Calculated properties

| Crystal | Symmetry | Case | Functional | Remark | Result |
|---|---|---|---|---|---|
| Li2ZnSe2 | P42/nmc | (102) surface | r2SCAN+rVV10 | - | ionization potential 4.91 eV |
| (20-21)-oriented hexagonal InPdLa surface | #189 | - | r2SCAN | - | surface formation energy 1.01 J/m2 |
| triclinic Zn<sub>7</sub>Cd<sub>4</sub>Mg<sub>4</sub>GeSe<sub>16</sub> | #1 | - | HSEsol | - | magnetic moment per atom 0.00 μ_B/atom |
| triclinic Ti<sub>6</sub>ZrSr<sub>8</sub>TeO<sub>24</sub> | #1 | - | r2SCANh | - | volume per atom 12.6 Å3/atom |
| δ-Al<sub>3</sub>Pd<sub>2</sub> | - | - | r2SCAN+rVV10 | - | magnetic moment per atom 0.00 μ_B/atom |
| orthorhombic GaAsO<sub>4</sub> | #33 | neutral V<sub>O</sub> | r2SCAN | - | change in total supercell magnetisation on introducing a vacancy 0.00 Bohr magnetons |
| rhombohedral Ir<sub>7</sub>Si<sub>4</sub> | #166 | slab: large | r2SCAN | −0.68 eV and −0.50 eV on other faces | r²SCAN adsorption energy of H<sub>2</sub>O -0.83 eV |
| (0001)-oriented rhombohedral La<sub>2</sub>OS surface | #166 | - | r2SCAN | - | surface formation energy 0.80 J/m2 |
| (110)-oriented orthorhombic Al<sub>9</sub>Cu<sub>2</sub>Y<sub>3</sub> surface | #71 | - | r2SCAN | - | workfunction 4.32 eV |
| (10-11)-oriented rhombohedral Pt<sub>5</sub>Ir<sub>3</sub>P<sub>3</sub> surface | #160 | - | r2SCAN | - | surface formation energy 1.51 J/m2 |
| Bi6Mg26Th4O43 | P-1 | - | r2SCAN+U | - | heat of formation -2.87 eV/atom |
| monoclinic NbCuCa<sub>2</sub>O<sub>6</sub> | #14 | - | HSE06 | - | calculated E<sub>g</sub> 2.44 eV |
| (111)-oriented monoclinic PrLiSi<sub>2</sub>O<sub>6</sub> surface | #15 | - | r2SCAN | - | surface formation energy 0.85 J/m2 |
| trigonal Mg<sub>2</sub>O<sub>2</sub>Cl<sub>2</sub> | #164 | - | r2SCAN+rVV10 | - | magnetic moment per atom 0.00 μ_B/atom |
| orthorhombic Pt<sub>3</sub>Ni<sub>5</sub>Fe<sub>4</sub> | #35 | - | r2SCAN | - | bulk elastic modulus 211 GPa |
| hexagonal Zn<sub>3</sub>LaN<sub>3</sub> | #194 | - | HSE06 | - | volume per atom 13.4 Å3/atom |